DFT results

- Pb<sub>4</sub>MgS<sub>5</sub> (space group R-3m, No. 166): DFT (r2SCAN) harmonic mean of the directional hole effective masses 0.194 mₑ
- MgZn3Se2Te2 (space group P3m1): DFT-PBEsol harmonic mean of the directional hole effective masses 0.297 mₑ, VRH shear modulus G 19.20 GPa, isotropic Young's modulus in the Voigt–Reuss–Hill (VRH) scheme 51.12 GPa, C<sub>11</sub> 78.09 GPa, C<sub>12</sub> 36.94 GPa